Simulation summary

r2SCAN+rVV10 gives an N atom (bonded to 3 Si, and to Co of the surface) of intact adsorbed trisilylamine on adsorbate-free Co (0001) facet (adsorbed at a surface density of 1.19 × 10¹⁴ per cm²) (remark: at best metastable, as a reacted form is lower) a bond length N-Si of 1.79 Å, a bond length N-Co (to the surface) of 2.20 Å and a height above the adsorbate-free surface's top heavy atom of 2.2 Å.